First-principles data

1. Ru(acac)3(ads) + O(ads) → Ru(acac)2(ads) + CH₃C(O)₂CHC(CH₃)O(ads) on Ru(101̄1), acac: acetylacetonate: harmonic transition-state theory on RPBE//rev-vdW-DF2 (remark: the saddle is only one stage's, and another may be higher; the barrier may be far too high, as the path may not begin at the reactant's lowest pose; DFT didn't follow the whole path) log10 of the reverse rate constant in s⁻¹ at 300 °C, per site at unit coverages 3.7
2. the reaction SiHCl3* → SiHCl2* + Cl* on Si-terminated TaSi2(10-12) precovered with 6.5 I per nm², 1.53 nm² cell: harmonic transition-state theory on rev-vdW-DF2 (remark: this method missed its lab check on clean surfaces' barriers; the surface itself rearranges; the layer rearranges into a higher form than its reference, and a lower one may exist; an adsorbed state may be short-lived; the search may have missed a lower arrangement of the layer) log10 of the reverse rate constant in s⁻¹ at 300 °C, per site at unit coverages -1.6